DFT results

[HSE06] Al2 Ba1 Ga2 O7 [R32, rhombohedral]: mean electron effective mass = 0.47 m_e
[mBJ] thortveitite-type Mg2P2O7: mean electron effective mass = 0.52 m_e
[r2SCAN+D3(BJ)] C14H24Si2 [C2/m, monoclinic] (remark: doubtful): mean electron effective mass = 2.68 m_e
[TASK] Al1 P1 Rb1 [C2/m, monoclinic], under uniaxial strain of +1.6% in the [010] direction: mean electron effective mass = 0.57 m_e
[r2SCAN] I1 K1 Ni1 O6 [P312, trigonal] (remark: doubtful: two programs disagree under PBEsol): mean electron effective mass = 3.82 m_e
[PBEsol] TlVF8 [Amm2], -1% uniaxial strain along [001]: mean electron effective mass = 0.50 m_e
[M06-SX] rhombohedral In2O3: mean electron effective mass = 0.20 m_e; vs measured: In2O3 (Ia-3): electron mass 0.3 m_e (crystalline)
[MS-PBEl] Cd3Zn3Se5Te [P3m1]: mean electron effective mass = 0.09 m_e
[PBEsol] Cd1 Ge2 O5 [P-1, triclinic]: mean electron effective mass = 0.23 m_e
[r2SCAN] Pb7Se5Te2 [R3m]: mean electron effective mass = 0.38 m_e
[PBEsol] ordered MgS0.6Se0.4 [Immm, orthorhombic] (remark: doubtful): mean electron effective mass = 0.32 m_e
[TASK] C1 In2 S1 [I-42d, tetragonal], under uniaxial strain of +4.5% in the [110] direction: mean electron effective mass = 0.12 m_e
[r2SCAN] ordered Mg0.25Hg0.25Zn0.5Te0.25Se0.75 [Cm, monoclinic], biaxial ε∥ = +3%, (001) plane: mean electron effective mass = 0.12 m_e
[PBEsol] ordered Sn1.5Si1.5N4 [Pm, monoclinic]: mean electron effective mass = 0.29 m_e
[LDA (VWN)] NaBrF6 [R-3m] (remark: doubtful): mean electron effective mass = 1.82 m_e
[PBEsol] Cd3Zn5S6Te2 [P3m1] (remark: doubtful: the gap is so narrow that the bands may be inverted): mean electron effective mass = 0.10 m_e